DFT results

Task: estimate the r2SCAN meta-GGA result for Zr-doped MgZnO₂ (Pmc2₁) with 3.12% of the Mg sites replaced by Zr (6.6×10²⁰ cm⁻³) (ordered alloy phase, periodic dopants in the neutral charge state, undoped r2SCAN lattice vectors, spin-orbit effects omitted) (remark: the same calculation in HSE06 missed its lab check).
Answer: Fermi level above the valence band edge 3.681 eV, rise of the absorption edge 1.036 eV, optical effective mass of the electrons 0.507 m_e and unscreened plasma energy 1.90 eV

Q: What does TASK on r2SCAN geometries give for substitutionally In-doped w-CdS (P6₃mc), In_Cd at 1.39% site fraction of the Cd sublattice, 2.8×10²⁰ cm⁻³ (non-SOC calculation, ordered array of charge-neutral dopants, undoped r2SCAN+rVV10 cell parameters) (remark: the same calculation in HSE06 missed its lab check)?
A: The Fermi level above the valence band edge is 3.240 eV, the rise of the absorption edge is 0.547 eV, the optical effective mass of the electrons is 0.373 m_e and the unscreened plasma energy is 1.01 eV.